crystal  space group  case  functional  result  lab value
CaPd2Si  Pnma  (011) surface  DFT-r2SCAN  surface energy σ 1.16 J/m^2  -
B-niobia  -  -  DFT-r2SCAN  mass density 5.22 g cm⁻³; ΔE vs. competing phases -75 meV/atom; atomization energy per atom 6.76 eV per atom  density = 5.29 g/cm³ (B, X-ray); Nb2O5 (phase not stated): cohesive energy = 6.85 eV per atom (atomization enthalpy at 298 K, from measured heats, thermochemical cycle)
BeCu₂GeS₄  I-4, tetragonal  -  DFT-r2SCAN  mass density 4.08 g cm⁻³; ΔE vs. competing phases -1 meV/atom; atomization energy per atom 4.03 eV per atom  -
Ag₂Se₂Te  C2/m, monoclinic  -  r2SCAN+rVV10  bulk modulus B 61 GPa  -